- amorphous InGaZnO4 of low density (5.24 g/cm³), O atom (neighbours Zn at 1.81 Å (which has 3 O), Ga at 1.84 Å (4 O), In at 2.07 Å (4 O); 2.31 Å from the defect) at an O vacancy (charge +2; the missing O was bonded to 2 In and 2 Zn; nearest metals In at 2.4 Å, Zn at 2.4 Å, Zn at 2.5 Å, In at 2.7 Å and Ga at 3.4 Å), 1 eV broadening, energy scale calibrated to ZnO's measured peak: LAK with a full core hole on r²SCAN geometries (remark: such values missed their lab check; a learned potential made the glass) oxygen K-edge photoabsorption onset (defined by σ reaching 0.25 Mb) 532.33 eV, O K-edge XAS centroid (528–548 eV) 538.60 eV, 1st peak energy in O K-XANES (of 3 peaks) 533.6 eV, energy of the 2nd of 3 maxima in the oxygen K-edge X-ray absorption spectrum 535.6 eV, O K-edge XAS peak energy E_peak (3rd of 3) 546.8 eV
- Ga-Zn-O in the amorphous phase (Ga:Zn at. ratio 2:1), O atom (neighbours Ga at 1.89 Å (which has 5 O), Ga at 1.90 Å (4 O), Zn at 2.02 Å (4 O), Zn at 2.09 Å (4 O); 3.89 Å from the defect) at an O vacancy (charge +2; the missing O was bonded to 2 Ga and 2 Zn; nearest metals Ga at 2.1 Å, Ga at 2.3 Å, Zn at 2.4 Å, Zn at 2.7 Å and Ga at 3.6 Å), broadened by 1 eV, energy scale aligned to the experimental peak of ZnO: r²SCAN with half a core hole (remark: such values missed their lab check; a learned potential made the glass) oxygen K-edge photoabsorption onset (defined by σ reaching 0.25 Mb) 532.91 eV, O K-edge XAS centroid (528–548 eV) 539.27 eV, 1st peak energy in O K-XANES (of 2 peaks) 536.8 eV, energy of the 2nd of 2 maxima in the oxygen K-edge X-ray absorption spectrum 539.6 eV
- In-Zn-O in the amorphous phase (In:Zn at. ratio 5:1), O atom (neighbours In at 2.13 Å (which has 5 O), In at 2.14 Å (5 O), In at 2.25 Å (6 O), In at 2.37 Å (6 O)), no defects, quench no. 1, restructured to lower energy, spectral broadening 1 eV, energy calibration based on the experimental peak position of ZnO: r²SCAN with a full core hole (remark: such values missed their lab check; a learned potential made the glass) oxygen K-edge photoabsorption onset (defined by σ reaching 0.25 Mb) 531.62 eV, O K-edge XAS centroid (528–548 eV) 537.89 eV, 1st peak energy in O K-XANES (of 2 peaks) 533.6 eV, energy of the 2nd of 2 maxima in the oxygen K-edge X-ray absorption spectrum 537.8 eV
- Ga-Zn-O in the amorphous phase (Ga:Zn at. ratio 1:5), O atom (neighbours Ga at 1.89 Å (which has 4 O), Zn at 2.00 Å (4 O), Zn at 2.03 Å (4 O), Zn at 2.11 Å (5 O)), defect-free quenched configuration #3, spectral broadening 1 eV, measured ZnO peak used as the energy calibration standard: r²SCAN with a full core hole (remark: such values missed their lab check; a learned potential made the glass) oxygen K-edge photoabsorption onset (defined by σ reaching 0.25 Mb) 532.55 eV, O K-edge XAS centroid (528–548 eV) 538.58 eV, 1st peak energy in O K-XANES (of 2 peaks) 534.6 eV, energy of the 2nd of 2 maxima in the oxygen K-edge X-ray absorption spectrum 540.4 eV
- Ga-Zn-O in the amorphous phase (Ga:Zn at. ratio 1:1), O atom (neighbours Ga at 1.83 Å (which has 4 O), Ga at 1.90 Å (4 O), Ga at 1.93 Å (5 O)), defect-free quenched configuration #7, spectral broadening 1 eV, measured ZnO peak used as the energy calibration standard: r²SCAN with a full core hole (remark: such values missed their lab check; a learned potential made the glass) oxygen K-edge photoabsorption onset (defined by σ reaching 0.25 Mb) 533.00 eV, O K-edge XAS centroid (528–548 eV) 538.70 eV, 1st peak energy in O K-XANES (of 3 peaks) 534.5 eV, energy of the 2nd of 3 maxima in the oxygen K-edge X-ray absorption spectrum 536.5 eV, O K-edge XAS peak energy E_peak (3rd of 3) 539.2 eV
- amorphous In-Ga oxide (In:Ga = 1:5), O atom (neighbours Ga at 1.93 Å (which has 5 O), Ga at 1.96 Å (4 O), In at 2.10 Å (6 O), In at 2.28 Å (6 O); 3.58 Å from the defect) at an O vacancy (charge +2; the missing O was bonded to 3 Ga; nearest metals Ga at 1.6 Å, Ga at 2.4 Å, Ga at 3.1 Å, In at 3.3 Å and Ga at 3.6 Å), 1 eV broadening, energy scale calibrated to ZnO's measured peak: LAK with a full core hole on r²SCAN geometries (remark: such values missed their lab check; a learned potential made the glass; includes a lasting rearrangement of the glass) oxygen K-edge photoabsorption onset (defined by σ reaching 0.25 Mb) 532.54 eV, O K-edge XAS centroid (528–548 eV) 538.69 eV, 1st peak energy in O K-XANES (of 4 peaks) 534.4 eV, energy of the 2nd of 4 maxima in the oxygen K-edge X-ray absorption spectrum 536.5 eV, O K-edge XAS peak energy E_peak (3rd of 4) 540.5 eV, O K-edge XAS peak position (4th of 4 peaks) 546.4 eV
- amorphous phase of In-Ga-Zn-O with 2:3:1 cation stoichiometry, O atom (neighbours Ga at 1.84 Å (which has 4 O), In at 2.10 Å (5 O), In at 2.18 Å (6 O)), defect-free quenched configuration #8, spectral broadening 1 eV, measured ZnO peak used as the energy calibration standard: r²SCAN with a full core hole (remark: such values missed their lab check; a learned potential made the glass) oxygen K-edge photoabsorption onset (defined by σ reaching 0.25 Mb) 531.97 eV, O K-edge XAS centroid (528–548 eV) 538.66 eV, 1st peak energy in O K-XANES (of 4 peaks) 533.9 eV, energy of the 2nd of 4 maxima in the oxygen K-edge X-ray absorption spectrum 537.9 eV, O K-edge XAS peak energy E_peak (3rd of 4) 540.2 eV, O K-edge XAS peak position (4th of 4 peaks) 545.5 eV
- In-Zn-O in the amorphous phase (In:Zn at. ratio 1:2), O atom (neighbours Zn at 1.93 Å (which has 4 O), Zn at 1.94 Å (4 O), Zn at 2.01 Å (5 O), Zn at 2.46 Å (4 O)), no defects, quench no. 7, restructured to lower energy, spectral broadening 1 eV, energy calibration based on the experimental peak position of ZnO: LAK with a full core hole on r²SCAN geometries (remark: such values missed their lab check; a learned potential made the glass) oxygen K-edge photoabsorption onset (defined by σ reaching 0.25 Mb) 531.58 eV, O K-edge XAS centroid (528–548 eV) 538.55 eV, 1st peak energy in O K-XANES (of 2 peaks) 533.5 eV, energy of the 2nd of 2 maxima in the oxygen K-edge X-ray absorption spectrum 544.4 eV
- In-Ga-O in the amorphous phase (In:Ga at. ratio 2:1), O atom (neighbours Ga at 1.85 Å (which has 4 O), In at 2.19 Å (5 O), In at 2.20 Å (6 O), In at 2.39 Å (6 O); 2.52 Å from the defect) at an O vacancy (charge +2; the missing O was bonded to 3 In; nearest metals In at 1.8 Å, In at 2.1 Å, In at 2.5 Å, In at 3.3 Å and Ga at 3.3 Å), broadened by 1 eV, energy scale aligned to the experimental peak of ZnO: r²SCAN with a full core hole (remark: such values missed their lab check; a learned potential made the glass; includes a lasting rearrangement of the glass) oxygen K-edge photoabsorption onset (defined by σ reaching 0.25 Mb) 532.06 eV, O K-edge XAS centroid (528–548 eV) 538.50 eV, 1st peak energy in O K-XANES (of 3 peaks) 533.4 eV, energy of the 2nd of 3 maxima in the oxygen K-edge X-ray absorption spectrum 538.7 eV, O K-edge XAS peak energy E_peak (3rd of 3) 541.4 eV
- amorphous phase of In-Ga-Zn-O with 1:4:1 cation stoichiometry, O atom (neighbours Ga at 1.81 Å (which has 4 O), Ga at 1.90 Å (3 O), Ga at 2.04 Å (5 O); 2.89 Å from the defect) at an O vacancy (charge 0; the missing O was bonded to 1 In and 2 Ga; nearest metals Ga at 1.3 Å, Ga at 1.6 Å, In at 2.2 Å, In at 3.4 Å and Ga at 3.4 Å), broadened by 1 eV, energy scale aligned to the experimental peak of ZnO: r²SCAN with a full core hole (remark: such values missed their lab check; a learned potential made the glass) oxygen K-edge photoabsorption onset (defined by σ reaching 0.25 Mb) 532.27 eV, O K-edge XAS centroid (528–548 eV) 538.70 eV, 1st peak energy in O K-XANES (of 3 peaks) 534.4 eV, energy of the 2nd of 3 maxima in the oxygen K-edge X-ray absorption spectrum 537.2 eV, O K-edge XAS peak energy E_peak (3rd of 3) 539.4 eV
- amorphous In2O3, O atom (neighbours In at 2.11 Å (which has 5 O), In at 2.19 Å (6 O), In at 2.31 Å (6 O), In at 2.34 Å (6 O), In at 2.62 Å (6 O); 2.44 Å from the defect) at an O vacancy (charge +2; the missing O was bonded to 3 In; nearest metals In at 2.2 Å, In at 2.3 Å, In at 2.4 Å, In at 3.1 Å and In at 3.2 Å), 1 eV broadening, energy scale calibrated to ZnO's measured peak: r²SCAN with a full core hole (remark: such values missed their lab check; a learned potential made the glass) oxygen K-edge photoabsorption onset (defined by σ reaching 0.25 Mb) 531.63 eV, O K-edge XAS centroid (528–548 eV) 537.99 eV, 1st peak energy in O K-XANES (of 2 peaks) 533.6 eV, energy of the 2nd of 2 maxima in the oxygen K-edge X-ray absorption spectrum 538.6 eV
- amorphous phase of In-Ga-Zn-O with 5:1:6 cation stoichiometry, O atom (neighbours Zn at 1.96 Å (which has 4 O), Zn at 1.98 Å (4 O), Zn at 2.01 Å (5 O), In at 2.13 Å (5 O)), defect-free quenched configuration #6, spectral broadening 1 eV, measured ZnO peak used as the energy calibration standard: r²SCAN with a full core hole (remark: such values missed their lab check; a learned potential made the glass) oxygen K-edge photoabsorption onset (defined by σ reaching 0.25 Mb) 532.12 eV, O K-edge XAS centroid (528–548 eV) 538.48 eV, 1st peak energy in O K-XANES (of 3 peaks) 534.7 eV, energy of the 2nd of 3 maxima in the oxygen K-edge X-ray absorption spectrum 537.3 eV, O K-edge XAS peak energy E_peak (3rd of 3) 544.5 eV